Computed values

According to DFT-r2SCAN, orthorhombic Pd3Sr2 [No. 71] has a mean interband ε2 from 800 to 2500 nm of 21.

At the DFT-r2SCAN level, orthorhombic Al2Au3Ba [No. 63] shows an interband ε2 (3 eV) of 12 and an interband ε2 (5 eV) of 5.7.

At the DFT-HSE06 level, tetragonal AgF4Sr [No. 140] shows a calculated least direct gap of 3.21 eV.

At the DFT-r2SCAN level, NbCo4Ni [F-43m] shows an electrons per atom (filled shells, Nb 4d) of 4.5, a band centre from the Fermi level (filled shells, Nb 4d) of -2.93 eV, an electrons per atom (filled shells, Co 3d) of 7.7, a band centre from the Fermi level (filled shells, Co 3d) of -3.04 eV, an electrons per atom (filled shells, Ni 3d) of 8.8 and a band centre from the Fermi level (filled shells, Ni 3d) of -1.74 eV.

According to DFT-r2SCAN, tetragonal Pd3Pt4Ti [No. 139] has a states at the Fermi level of 0.98 per eV per atom.

At the DFT-r2SCAN level, RhBi2 [P21/c] shows an elastic constant (C11) of 155 GPa, an elastic constant (C12) of 62.8 GPa, an elastic constant (C13) of 61.7 GPa, an elastic constant (C22) of 187 GPa, an elastic constant (C23) of 54.2 GPa and an elastic constant (C33) of 147 GPa.

According to r²SCAN+U, cubic O6Rb2TaU [No. 225] has a calculated least direct gap of 2.56 eV and a calculated band gap with spin-orbit coupling of 2.22 eV.

According to DFT-r2SCAN, rhombohedral Ni4ScTi3 [No. 166] has an interband ε2 (3 eV) of 19 and an interband ε2 (5 eV) of 11.

Measurements on Fe2O3 (Ia-3) find a band gap of 1.9 eV (β). At the DFT-HSE06 level, cubic ferric oxide [No. 206] shows a calculated band gap of 3.09 eV.

According to DFT-r2SCAN, tetragonal FeNi5Zn2 [No. 139] has a states at the Fermi level of 0.36 per eV per atom.

At the DFT-r2SCAN level, cubic Ag3F24Sb4 [No. 220] shows a sizes of spin moments (with spin-orbit coupling, Ag) of 0.25 μB and a net spin moment (with spin-orbit coupling) of 0.96 μB per formula unit.

According to r²SCAN+rVV10, tetragonal AgBi2Ca [No. 129] has a states at Fermi level with spin-orbit coupling of 0.48 per eV per atom.

At the DFT-r2SCAN level, tetragonal AsCu2PdSe4 [No. 82] shows a colour CIELAB (L*) of 65, a colour CIELAB (a*) of -4, a colour CIELAB (b*) of -2 and a colour CIELAB (C*) of 4.

According to DFT-HSE06, rhombohedral Br8KRb4Tl3 [No. 166] has a calculated band gap of 4.37 eV.

According to r²SCAN+rVV10, monoclinic SbSe3Te2Y6 [No. 12] has a plasma frequency of 3.35 eV, a rms Fermi velocity of 5.29 ×10⁵ m/s, a resistivity times mean free path of 24.8 ×10⁻¹⁶ Ω m², a lowest plasma frequency of 2.58 eV, a highest plasma frequency of 3.68 eV and a resistivity times mean free path along best axis of 20.6 ×10⁻¹⁶ Ω m².

At the r²SCAN+rVV10 level, monoclinic BaCaGeSe4 [No. 11] shows a mean electron mass of 0.80 electron masses.

According to DFT-r2SCAN, monoclinic O9S3Sr [No. 4] has an electron mass (at 8° from the normal to the ab plane) of 19 m_e, an electron mass (at 8° from a) of 22 m_e and an electron mass (along b) of 48 m_e.

According to DFT-r2SCAN, rhombohedral Al3Ca2Pd [No. 166] has a mean Bader basin volume (Ca) of 14.0 Å³, a mean Bader basin volume (Pd) of 29.1 Å³ and a mean Bader basin volume (Al) of 21.1 Å³.

At the r²SCAN+U+rVV10 level, rhombohedral Br6Li2MnSn [No. 146] shows a net moment of 0.00 μB per atom.

At the DFT-r2SCAN level, tetragonal As3Ca2HfRh4 [No. 115] shows a plasma frequency of 2.74 eV, a rms Fermi velocity of 3.68 ×10⁵ m/s, a resistivity times mean free path of 24.9 ×10⁻¹⁶ Ω m², a lowest plasma frequency of 2.50 eV, a highest plasma frequency of 2.85 eV and a resistivity times mean free path along best axis of 23.4 ×10⁻¹⁶ Ω m².

According to DFT-r2SCAN, Pd3Zn3Al [R-3m] has an electrons per atom (filled shells, Pd 4d) of 9.5, a band centre from the Fermi level (filled shells, Pd 4d) of -3.78 eV, an electrons per atom (filled shells, Zn 3d) of 10, a band centre from the Fermi level (filled shells, Zn 3d) of -7.61 eV, an electrons per atom (filled shells, Al 3p) of 2.5 and a band centre from the Fermi level (filled shells, Al 3p) of -3.70 eV.

According to DFT-r2SCAN, BiMgIO6 [P312] has a gap slope with pressure of -1.4 meV/GPa, a calculated gap slope with log volume of 0.18 eV, a calculated least direct gap slope with log volume of 0.00 eV and a hydrostatic bulk modulus of 129 GPa.

According to DFT-r2SCAN, orthorhombic B14FeMg [No. 74] has a largest spin moment within a sphere of 2.74 μB and a best other order less best altermagnet of -15 meV per magnetic atom.

At the r²SCAN+rVV10 shifted to the HSE06 gap level, rhombohedral As2HgNa4 [No. 166] shows a refractive index at 589 nm (across c) of 2.52 and a refractive index at 589 nm (along c) of 4.03.